Compound; System; Method; Remark; Result
amorphous Si3N4 with 4.3 F and 4.3 NH per nm²; reaction N-H* + Hf(NMe2)4 → N-Hf(NMe2)3* + HNMe2 (Hf(NMe2)4 = tetrakis(dimethylamido)hafnium), 1.16 nm² cell, gas at 10 Pa; transition-state theory on HSE06-D3(BJ)//r2SCAN+rVV10; "r2SCAN+rVV10 missed its lab check on sticking probabilities; crowded by its periodic images; its edge-sharing tetrahedra may be unusually reactive; one patch of a glass that a learned potential made; the slab has a lower form; with estimated vibrations"; "Arrhenius activation energy referenced to the adsorbed state at 250 °C 0.49 eV; log10 of the surface reaction rate constant relative to the adsorbed state, k in s⁻¹, T = 250 °C 7.2; log10 of the rate constant of the reverse reaction in s⁻¹ at 250 °C 3.2; log10 of the probability of reaction per gas-surface collision at 250 °C -1.7"
amorphous SiO2 with 4.1 OH per nm²; "reaction [C4H7O2]* + MoCl5 → Cl* + [C4H7O2]MoCl4 at a full inhibitor layer of butanoic acid (bound by nPrCOOH + OH* → C4H7O2* + H2O; 3.4 per nm²), 1.45 nm² cell, gas at 10 Pa"; transition-state theory on optB88-vdW//r2SCAN+rVV10; "not checked against measurements; an unconfirmed saddle; one patch of a glass that a learned potential made; the slab has a lower form; with estimated vibrations"; "Arrhenius activation energy referenced to the adsorbed state at 400 °C 1.91 eV; log10 of the surface reaction rate constant relative to the adsorbed state, k in s⁻¹, T = 400 °C -1.1; log10 of the rate constant of the reverse reaction in s⁻¹ at 400 °C 0.7; log10 of the probability of reaction per gas-surface collision at 400 °C -8.4"